Q: What does r2SCAN meta-GGA give for the (103) face of MnFe3Al4 (#123)?
A: The work function is 4.5 eV.

Q: What does r2SCAN meta-GGA give for the (100) face of Mg4CuIn (#97)?
A: The work function is 3.6 eV.